{"formula": "monoclinic HfO₂, space group P21/c, with Sc on 3.12% and V on 3.12% of cation sites", "case": "stress-free, one quasi-random Hf30ScVO64 cell", "xc": "HSE06 on r²SCAN+rVV10 geometries", "remark": "not checked against measurements", "highest occupied energy level vs. that of the polar Pca2_1 polymorph, aligned on the anions [eV]": 0.03, "lowest unoccupied level relative to that of the polar Pca21 phase, aligned at the anions [eV]": -0.10}
{"formula": "antipolar orthorhombic (Pbca) Hf₀.₂₅Zr₀.₇₅O₂ doped with 6.25 cat.% Al, charge-compensated by oxygen vacancies on 1.56% of the O sites", "case": "stress-free, one quasi-random Zr23Hf7Al2O63 cell", "xc": "HSE06 on r²SCAN+rVV10 geometries", "remark": "not checked against measurements", "highest occupied energy level vs. that of the polar Pca2_1 polymorph, aligned on the anions [eV]": -0.02, "lowest unoccupied level relative to that of the polar Pca21 phase, aligned at the anions [eV]": 0.13}
{"formula": "monoclinic ZrO₂, space group P21/c, with Sr on 3.12% and Ta on 6.25% of cation sites", "case": "stress-free, one quasi-random Zr29Ta2SrO64 cell", "xc": "HSE06 on r²SCAN+rVV10 geometries", "remark": "not checked against measurements", "highest occupied energy level vs. that of the polar Pca2_1 polymorph, aligned on the anions [eV]": -0.03, "lowest unoccupied level relative to that of the polar Pca21 phase, aligned at the anions [eV]": -0.11}
{"formula": "non-polar orthorhombic HfO₂ (space group Pbcn) co-doped with 3.12 cat.% Mg and 6.25 cat.% Nb", "case": "stress-free, one quasi-random Hf29Nb2MgO64 cell", "xc": "HSE06 on r²SCAN+rVV10 geometries", "remark": "not checked against measurements", "highest occupied energy level vs. that of the polar Pca2_1 polymorph, aligned on the anions [eV]": -0.30, "lowest unoccupied level relative to that of the polar Pca21 phase, aligned at the anions [eV]": 0.19}